{"formula": "Ti3Cu", "sg": "Pm-3m", "case": "+1% biaxial strain in the (110) plane, other dimensions held", "xc": "PBEsol", "mean nearest-neighbour distance [Å]": 2.770, "minimum first-shell distance around Ti [Å]": 2.770, "distance from Ti to its farthest first-shell neighbor [Å]": 2.798}
{"formula": "Ta3W2", "sg": "C2/m", "experimental value": "Ta0.60W0.40 (alloy, A2 (bcc), Im-3m): Debye temperature = 291 K (calorimetric, low-temperature limit); Ta0.6W0.4 (alloy, Im-3m): Young's modulus = 290 GPa (polycrystal, powder metallurgy, read from smoothed curve)", "xc": "PET-OMat-S (machine-learned potential)", "G_VRH [GPa]": 59.28, "Young's modulus E in the Hill approximation [GPa]": 163.3, "Poisson's ratio (Hill)": 0.378, "speed of sound (longitudinal, polycrystalline) [km s⁻¹]": 4.156, "transverse elastic wave velocity in the polycrystal [km s⁻¹]": 1.842, "Θ_D (elastic) [K]": 239.3}
{"formula": "Sr5Pd", "sg": "P4/mmm", "xc": "PBEsol", "computed energy band gap [eV]": 0.0}
{"formula": "Ag12In3Sn", "sg": "No. 123", "xc": "SevenNet-l3i5 (machine-learned potential)", "mean atomic volume [A^3/atom]": 19}
{"formula": "CuInSeS", "sg": "C2", "case": "P1 order with 50% unlike pairs", "xc": "PBEsol", "mean atomic volume [A^3/atom]": 22}
{"formula": "Ta3Cr2Mo4", "sg": "No. 164", "xc": "PBEsol", "mean atomic volume [A^3/atom]": 15}
{"formula": "TiMoS2Te2", "sg": "P-6m2", "case": "on the lattice of HfMoS2Te2", "xc": "HSE06", "magnetic moment per atom [μ_B/atom]": 0.0}
{"formula": "Li2PdBr6", "sg": "No. 148", "xc": "BEEF-vdW", "C33 [GPa]": 16.52, "C44 [GPa]": 2.45, "Poisson's ratio (Hill)": 0.292}
{"formula": "ordered TaGa0.75Al0.25", "sg": "No. 25", "case": "+1.5% uniaxial strain along [001], other dimensions held", "xc": "r2SCAN+SOC", "density of states N(E) averaged over approximately E_F ± 0.2 eV [states/eV per atom]": 0.212}
{"formula": "CrVCo4Al2", "sg": "No. 166", "xc": "PET-OMat-S (machine-learned potential)", "remark": "without LO-TO splitting", "highest-frequency Γ mode without LO–TO splitting [cm-1]": 351}
{"formula": "bismuth oxyiodide", "case": "nanosheet, +1.5% biaxial strain in its plane", "xc": "r²SCAN", "computed energy band gap [eV]": 1.8}
{"formula": "Ba2ZrPbO6", "sg": "No. 123", "xc": "MACE-MPA-0 (machine-learned potential)", "mean atomic volume [A^3/atom]": 16}